Computed values

PBEsol predicts that BaAg$_2$Se$_2$ (space group I4/mmm, No. 139) (using the BaAg$_2$S$_2$ cell parameters) has a calculated smallest direct gap of 0.737 eV. PBEsol predicts that NaHgSbS$_4$ (space group I-4, No. 82) has a calculated smallest direct gap of 1.652 eV. DSH predicts that palmierite-type Ba$_3$Nb$_2$O$_8$ has a calculated smallest direct gap of 7.681 eV. HSE06 predicts that AuGaO2 (space group R-3m) has a calculated smallest direct gap of 2.925 eV. LDA predicts that Ga$_3$AlAs$_2$Sb$_2$ (space group Pmm2, No. 25) (remark: doubtful: the gap is so narrow that the bands may be crossed or inverted) has a calculated smallest direct gap of 0.167 eV. HLE16 gives MgPb$_2$S$_2$Se (space group I4/mmm, No. 139) (under 2 GPa) a calculated smallest direct gap of 2.099 eV. HSE06 gives Y$_2$AlGaN$_4$ (space group C2/m, No. 12) a calculated smallest direct gap of 2.747 eV. PBEsol predicts that CaIn$_2$Se$_4$ (space group I422, No. 97) has a calculated smallest direct gap of 1.616 eV. PBEsol predicts that Mg$_3$TaN$_3$ (space group Cmcm, No. 63) (-2% isotropic strain within the (100) plane) (remark: doubtful: the gap is so narrow that the bands may be crossed or inverted) has a calculated smallest direct gap of 0.032 eV. HSE06 gives Ge$_2$C$_3$ (space group I-4m2, No. 119) a calculated smallest direct gap of 1.933 eV. PBEsol0+SOC gives Ba3Sr4O7 (space group Immm) a calculated smallest direct gap of 4.428 eV. SCAN+rVV10 predicts that AgHSe (space group Aem2, No. 39) (+1% isotropic strain within the (100) plane) has a calculated smallest direct gap of 1.853 eV.